First-principles data

A defect pair of a Ga vacancy and a F interstitial defect in wurtzite GaN (space group #186) (charge -1, spin 1/2, about C1 symmetry, nucleus: Ga with 4 N at 1.94 to 1.95 Å, 4.69 Å from the atom with the most spin) was studied in DD-PBE0 on HSE06 geometries (remark: rough, as it's sensitive to the k-mesh; the isotropic part lacks core polarization), where its isotropic ⁶⁹Ga hyperfine coupling a equals 10.3 MHz and its axial ⁶⁹Ga hyperfine coupling b (A∥ = a + 2b) equals 2.15 MHz.